Calculated properties

Q: What does r2SCAN+rVV10 give for the reaction HfCl3* + F* + SiCl4(g) → HfCl4* + SiFCl3(g) at a top Hf atom (originally bonded to 6 F) on a-HfOF₂ (1.39 nm^2 surface supercell) (remark: not checked against measurements; a state may be metastable; one site of one small amorphous model)?
A: The reaction energy ΔE for taking up the ligand is 0.08 eV.

Q: What does DFT (PBEsol) give for wurtzite AlN with Y on 8.33% of the cation sites ((0001) film at -3% biaxial strain, one quasi-random Al44Y4N48 cell) (remark: not checked against measurements)?
A: The static dielectric constant in the c-plane, strain-clamped is 8.67 and the ε33^S (static) is 10.22.

Q: What does HSE06 on r2SCAN+rVV10 geometries give for a free-standing (100) film of 6 cation layers cut from polar orthorhombic (Pca21) HfO2 (polar axis c, with 2 HF taken up on each face per 25 Å² cell) (remark: not checked against measurements; sensitive to the arrangement of H; the k-mesh can miss a band edge)?
A: The mean ionization potential (IP) of the top and bottom surfaces is 8.52 eV, the χ (mean of both faces) is 2.31 eV and the theoretical Eg (counting any surface states) is 6.20 eV.

Q: What does DFT (r2SCAN) give for an In atom (neighbours O at 2.08, 2.11, 2.19, 2.23, 2.46 and 2.48 Å; nearest metal Ga at 3.17 Å; 2.74 Å from the defect) at interstitial H (charge +1; as a hydroxyl; nearest metals In at 2.7 Å, In at 2.8 Å, In at 2.8 Å, In at 3.0 Å and In at 3.0 Å) in amorphous In-Ga oxide (In:Ga = 3:1) (remark: such values missed their lab check, which had only other elements; a learned potential made the glass; includes a lasting rearrangement of the glass)?
A: The indium-115 quadrupolar coupling C_Q is 271 MHz and the quadrupolar asymmetry parameter ηQ is 0.68.

Q: What does PBEsol ΔSCF on HSE06 geometries give for an O atom (bonded to 1 Al at 1.71 Å and 2 Zn at 1.90 to 1.93 Å; 4.3 Å from the defect's centre; 0.1 Å into the amorphous Al2O3 from the interface) at an O vacancy with 2 N in place of 2 O beside it (charge 0; 1.3 Å into the amorphous Al2O3 from the interface) in a stack of amorphous Al₂O₃ on an amorphous InGaZn₄O₇ substrate (remark: atoms' shifts narrowly missed their lab check; one small model of the interface; includes a wider rearrangement of the stack; atoms move off their sites; includes this model's interface dipole)?
A: The core-level shift (CLS) of O 1s from its mean binding energy inside the pristine (defect-free) amorphous InGaZn₄O₇ is -0.50 eV, the initial-state O 1s CLS vs. the mean line of the defect-free a-InGaZn₄O₇ interior is -1.25 eV and the final-state contribution to the O 1s core-level shift relative to the mean line inside defect-free amorphous InGaZn₄O₇ is 0.75 eV.

Q: What does rev-vdW-DF2 give for a bilayer of α-In2Se3 (fourfold side down) in AbBcA BaAcB stacking (sites labeled bottom to top, uppercase for anions and lowercase for cations) (remark: not checked against measurements; rough, as the gap is nearly or fully closed; a layer's own planes slip at some shifts, so it may keep its form only by symmetry; sensitive to the choice of valence shells)?
A: The interlayer spacing d (between the facing atomic planes) is 2.979 Å.

Q: What does DFT (r2SCAN) give for Ta_{W} in WSi₂ (I4/mmm) (Δμi ≤ 0 and vacancy E_f ≥ 0 as the only bounds on the rich limits, no limits from other compounds) (remark: not checked against measurements; may not be converged with the cell's size)?
A: The E_sol(Ta), W-rich, μ_Ta = E_bulk(Ta) is -0.23 eV and the E_sol(Ta), Si-rich, μ_Ta = E_bulk(Ta) is -1.17 eV.

Q: What does ωB97M-V/SMD//B3LYP-D4 with no outer waters give for aqueous [Ru(C2O4)2(H2O)2]⁻ (octahedral, doublet, ligand bound by 4 carboxyl O; ligand, in any protonation state: oxalate)?
A: The energy of the highest occupied molecular orbital is -9.119 eV, the LUMO energy (may be a diffuse state) is -0.788 eV, the implicit-solvent free energy of solvation is -405.9 kJ/mol and the total dipole moment (COM origin) is 22.13 D.

Task: estimate the LAK on r2SCAN geometries result for an O atom (bonded to 1 In, 1 Ga and 1 Zn; 3.07 Å from the defect) at an O vacancy (charge 0; the missing O was bonded to 2 In and 2 Zn; nearest metals Zn at 1.6 Å, Zn at 1.7 Å, In at 1.9 Å, In at 2.6 Å and Ga at 3.4 Å) in amorphous mixed oxide of indium, gallium and zinc in the atomic proportions 2:1:2 (remark: such values missed their lab check; a learned potential made the glass).
Answer: nuclear quadrupole coupling constant C_Q of ¹⁷O 4.74 MHz

Q: What does r2SCAN+rVV10 give for dimethylamine (DMA) on clean Ru(0001) (associative (non-dissociative) adsorption at 0.99 nm⁻²) (remark: this method missed its lab check)?
A: The adsorption energy (negative if bound) is -1.60 eV.

Q: What does r2SCAN+rVV10 give for the reaction [CHO2]* + HfCl4 → Cl* + [CHO2]HfCl3 at a full inhibitor layer of HCOOH (bound by HCOOH + OH* → CHO2* + H2O; 4.1 per nm²), less one molecule per cell, on amorphous SiO2 with 4.1 OH per nm² (1.45 nm² cell) (remark: not checked against measurements; an unconfirmed saddle; one patch of a glass that a learned potential made; the slab has a lower form)?
A: The energy of the transition state with respect to the separated reactants is -0.38 eV and the activation barrier relative to the adsorbed state is 0.81 eV.

Task: estimate the DFT (r2SCAN) result for Ru at the [11̄0] Σ11 (332) symmetric tilt grain boundary in bcc Mo (on the Mo site under the strongest compression, 1 solute/0.93 nm²) (remark: this method missed its lab check).
Answer: solute binding energy relative to a substitutional site in bulk Mo, negative if bound -0.02 eV

Task: estimate the LAK on r2SCAN geometries result for an O atom (bonded to 4 In; 2.90 Å from the defect) at an O vacancy holding one H (charge +1; as H on metal; the missing O was bonded to 4 In; nearest metals In at 2.2 Å, In at 2.2 Å, In at 2.3 Å, In at 2.3 Å and In at 3.4 Å) in amorphous mixed oxide of indium, gallium and zinc in the atomic proportions 10:1:1 (remark: such values missed their lab check; a learned potential made the glass).
Answer: nuclear quadrupole coupling constant C_Q of ¹⁷O 1.84 MHz

Task: estimate the HSE06 (partly with r2SCAN force constants) + T-matrix and Boltzmann transport result for Mg_{In} in bixbyite In₂O₃ (Ia3̄) (In site with C2 symmetry, charge state +1, free-carrier scattering neglected, defect concentration 1 × 10²⁰ cm⁻³) (remark: the same calculation in r2SCAN missed its lab check on dopants that give free carriers; the defect's scattering is probably a little low).
Answer: mean phonon relaxation rate due to defect scattering at 0.5 THz 0.045 ns⁻¹, mean phonon relaxation rate due to defect scattering at 1 THz 0.71 ns⁻¹, mean phonon relaxation rate due to defect scattering at 1.5 THz 3.6 ns⁻¹, mean phonon relaxation rate due to defect scattering at 2 THz 13 ns⁻¹, mean phonon relaxation rate due to defect scattering at 3 THz 70 ns⁻¹ and mean phonon relaxation rate due to defect scattering at 4 THz 85 ns⁻¹

Task: estimate the ωB97M-V/SMD//B3LYP-D4 with no outer waters result for the solute C₂H₈N₂ in liquid H2O (singlet; ligand, in any protonation state: ethylenediamine).
Answer: energy of the highest occupied molecular orbital -8.885 eV, LUMO energy (may be a diffuse state) 1.430 eV, implicit-solvent free energy of solvation -39.3 kJ/mol and dipole moment μ 0.48 D

Q: What does rev-vdW-DF2 give for cyclo[CCH2CH2CHCHCH2CH2CH] adsorbed on Ir(111) precovered with 5.0 O per nm² (cell cross-section 1.61 nm^2)?
A: The net Bader charge of the adsorbate is -0.09 e, the adsorbate-induced work function change is -0.91 eV and the highest-frequency harmonic mode of the adsorbate is 3004 cm⁻¹.